Computed values

Within PBE0, spinel CdFe2O4 (space group Fd-3m) is found to have a calculated bandgap of 4.17 eV. As measured, it has a band gap of 2.3 eV (n-type electrode).
wurtz-stannite Li2CdSnS4 was studied in r2SCAN, where its mass density equals 3.40 g/cm^3, its energy relative to the most stable decomposition products equals -10 meV atom⁻¹ and its E_coh equals 3.41 eV per atom.
BaMg2O3 (space group Immm) was studied in perturbation theory (r2SCAN), where its high-frequency dielectric constant used as input to AMSET equals 3.5.
Within HSE06, half-Heusler ScPtSb is found to have a volume per atom of 21.2 Å3/atom.
Within r2SCAN's bands fitted to HSE06's (with spin-orbit coupling), Cu2Ga2Se3S (space group C2) is found to have an Eg of the adopted band structure in HSE06 with spin-orbit interaction of 1.57 eV.
Within r2SCAN+rVV10, BaGa2Se4 (space group Cccm) is found to have a shear modulus μ of 18 GPa and an elastic modulus (E) of 46 GPa.
Within Boltzmann equation in the hybrid HSE06, with Zn's mass set to 24.3, Mg3ZnTe4 (space group I-42m) (temperature: 300, grain: 20, mass of: Zn, mass: 24.3) is found to have an average lattice thermal conductivity at 300 K from the Boltzmann transport equation (HSE06, mass of one element changed) of 14.25 W/(m·K), a phonon thermal conductivity κph in the best heat-conducting direction at 300 K from HSE06 Boltzmann transport, with the mass of one atomic species altered of 14.46 W/(m·K), a phonon thermal conductivity κph in the lowest-κ direction at 300 K, from the Boltzmann equation with the HSE06 hybrid functional and a modified mass for one element of 13.84 W/(m·K), a ratio of maximum to minimum directional lattice thermal conductivity at 300 K from the Boltzmann transport equation with HSE06 and a modified atomic mass for one element of 1.04, a mean lattice thermal conductivity κl at 300 K from HSE06 Boltzmann transport, with all elements monoisotopic and one assigned a different mass of 14.87 W/(m·K) and a mean relative phonon linewidth at 300 K (BTE, HSE06, one element's mass changed) of 0.90 %.
Within r2SCAN, KBaGa (space group Cmcm) is found to have a photon-energy span of the hyperbolic band of 0.00 eV, a chroma √(a*² + b*²) of 15, a L* colour parameter of 69, a redness (a*) of 2, a b* value of 15 and a smallest eigenvalue of the plasma frequency tensor of 1.78 eV.
Within r2SCAN, intrinsic part, bands filled at 300 K, MgAs2 (space group C2/m) is found to have a r2SCAN spin Hall conductivity with spin polarization parallel to the spin current of 30 ħ/e S/cm and a spin Hall conductivity (r2SCAN) of 57 ħ/e S/cm.
a (1 0 0)-oriented silicon monotelluride surface (space group Pnma) was studied in r2SCAN+D4, where its E_surf equals 0.21 J m-2.
Within HSE06, ZnBeO2 (space group Pna21) (temperature: 300) is found to have a HSE06 lattice thermal conductivity κ_lat in the c direction at 300 K from the phonon Boltzmann equation of 23.82 W/(m·K).
Within r2SCAN, Y3Ni6Zn2 (space group Im-3m) is found to have a volume per atom of 15.7 Å3/atom.